Sc₄BCl₆ (Pbam) (at T = 300 K) was studied in DFT (r2SCAN) (remark: metallic, and in good metals electrons carry most of the heat; the lattice part leaves out scattering by electrons, so may be too high), where its lattice thermal conductivity equals 4.6 W/(m K), its isotopically pure lattice thermal conductivity equals 4.8 W/(m K), its lattice thermal conductivity in 100 nm grains equals 3.3 W/(m K), its lattice thermal diffusivity equals 3.0 mm²/s, its isochoric heat capacity equals 1.55 MJ/(m³ K) and its heat capacity weighted anharmonic linewidth percent of frequency equals 1.1.